Within r2SCAN molecular dynamics, one impact of a neutral 5 eV Cl atom on bare W(110) surface (incident along the normal, on a line that passes 0.87 Å from W at the top and 0.84 Å from W 2.1 Å below the top, slab at 0 K, depths below the host's highest atom, negative above it) (remark: the total energy wasn't well conserved; one trajectory, not a mean) is found to have a potential energy gain after 57.5 fs of -3.23 eV, a potential energy gain after 68.4 fs of -2.69 eV, a potential energy gain after 193.3 fs of -2.31 eV, a potential energy gain after 318.4 fs of -0.60 eV, a potential energy gain after 466.5 fs of 0.37 eV and a potential energy gain after 699.8 fs of 0.45 eV. One impact of a neutral 50 eV Ar atom on amorphous SiO2 with 1.4 free OH groups per nm² (incident at 30° from the normal, on a line that passes 1.65 Å from O 0.6 Å below the top and 1.90 Å from Si 1.2 Å below the top, slab at 0 K, depths below the host's highest atom, negative above it) was studied in r2SCAN molecular dynamics (remark: one trajectory, not a mean; a learned potential made the glass), where its potential energy gain after 0.8 fs equals -0.02 eV, its potential energy gain after 5 fs equals 0.09 eV, its potential energy gain after 9.2 fs equals 0.77 eV, its potential energy gain after 13.5 fs equals 2.82 eV, its potential energy gain after 17.8 fs equals 4.01 eV and its potential energy gain after 22.3 fs equals 3.21 eV. Within r2SCAN molecular dynamics, the recoil ejection of CuH from the surface of initially clean Cu(111) surface with H at a coverage of 4.6 × 10¹⁴ cm⁻² (kick along the outward normal to the group CuH as a whole with ligands that it shared with its neighbours, which has 9 Cu-Cu, 1 Cu-H and 2 H-Cu bonds to the surface and whose Cu lies 0.91 Å below the highest atom, 0.66 nm² cell at 0 K, one trajectory after a recoil of 5.276 eV) is found to have a potential energy gain after 136.3 fs of 4.49 eV. Within r2SCAN molecular dynamics, the recoil ejection of Cl from the surface of amorphous HfO2 with 6.7 OH per nm², then modified (added HCl: 0.8 per nm²) (kick along the outward normal to the Cl atom, which has 1 Cl-Hf bond to the surface and lies 1.27 Å below the highest atom, 1.19 nm² cell at 0 K, one trajectory after a recoil of 6.928 eV) (remark: a learned potential made the glass) is found to have a potential energy gain after 67.2 fs of 3.04 eV. Within r2SCAN molecular dynamics, the recoil ejection of F from the surface of monolayer of MoS2, then modified (added F: 1.4 per nm²) (kick along the outward normal to the F atom, which has 1 F-S bond to the surface and is outermost, 1.40 nm² cell at 0 K, one trajectory after a recoil of 2.715 eV) is found to have a potential energy gain after 10.26 fs of 0.65 eV, a potential energy gain after 23.44 fs of 1.44 eV, a potential energy gain after 40.62 fs of 1.77 eV, a potential energy gain after 60.23 fs of 1.93 eV and a potential energy gain after 79.84 fs of 2.06 eV. One impact of a neutral 25 eV Xe atom on bare Mo(110) (incident along the normal, aimed at a point 0.1 Å from the highest Mo atom, on a line that passes 0.10 Å from Mo at the top and 1.47 Å from Mo 2.1 Å below the top, slab at 0 K, depths below the host's highest atom, negative above it) was studied in r2SCAN molecular dynamics (remark: the total energy wasn't well conserved; one trajectory, not a mean), where its potential energy gain after 450.8 fs equals 7.94 eV and its potential energy gain after 534.8 fs equals 5.64 eV. Within r2SCAN molecular dynamics, the recoil ejection of Cl from the surface of initially adsorbate-free NiAl(110) slab with Cl added at an areal density of 8.7 nm⁻² (kick along the outward normal to the Cl atom, which has 1 Cl-Ni and 2 Cl-Al bonds to the surface and is outermost, 0.92 nm² cell at 0 K, one trajectory after a recoil of 3.829 eV) (remark: the fragment may still share charge with the slab where its flight was stopped) is found to have a potential energy gain after 13.2 fs of 0.64 eV, a potential energy gain after 24.57 fs of 1.30 eV, a potential energy gain after 40.43 fs of 1.98 eV, a potential energy gain after 55.98 fs of 2.47 eV, a potential energy gain after 78.04 fs of 2.83 eV and a potential energy gain after 101.41 fs of 2.95 eV. Within r2SCAN molecular dynamics, one impact of a neutral 25 eV Ar atom on β-phase Si3N4(0001), clean and reconstructed (incident along the normal, aimed at a point 0.1 Å from the highest atom, which is N, on a line that passes 0.10 Å from N at the top and 1.47 Å from Si 0.6 Å below the top, slab at 0 K, depths below the host's highest atom, negative above it) (remark: one trajectory, not a mean) is found to have a potential energy gain after 1.2 fs of 0.00 eV, a potential energy gain after 7.1 fs of 0.22 eV, a potential energy gain after 13.1 fs of 2.03 eV, a potential energy gain after 19.7 fs of 8.13 eV, a potential energy gain after 23 fs of 9.89 eV and a potential energy gain after 31.3 fs of 9.28 eV.